Computed values

HSE06 run on SiO2 on the polar faces of 4H-SiC (model 2), C atom (bonded to 3 Si at 1.79 to 1.80 Å; 0.0 Å from the defect's centre; 0.8 Å into the 4H-SiC from the interface at the C face (000-1) of 4H-SiC) at a C dangling bond (backed by three Si) (charge -1; 0.8 Å into the 4H-SiC from the interface at the C face (000-1) of 4H-SiC) in a stack (remark: one small model of the interface) finished: intrinsic-atomic-orbital (IAO) charge of C (ground state) = -1.20 e